[r2SCAN+rVV10] wurtzite-type Al0.67Sc0.33N(0001) capacitor with Ti-terminated TiN(111) electrodes at zero bias, 8 cation planes thick, ordered alloy with zigzag chains of the rarer cation, rock-salt TiN strained to fit the film, abrupt single-domain model, with Ru in place of the metal of the electrode's first plane at its top interface, polarized away from the top interface, at the interface that the polarization points toward (remark: not checked against measurements; the electrode is strained by up to 5.6%; an electrode reconstructed): number of contacts per unit area between film Sc and electrode Ti atoms = 25.3 per nm², minimum d(Sc–Ti) across the interface (film Sc, electrode Ti) = 2.79 angstrom, average contact length d_avg from scandium in the film to titanium in the electrode = 3.67 angstrom, number of contacts per unit area between film Al and electrode Ti atoms = 21.7 per nm², minimum d(Al–Ti) across the interface (film Al, electrode Ti) = 2.95 angstrom, average contact length d_avg from aluminum in the film to titanium in the electrode = 2.98 angstrom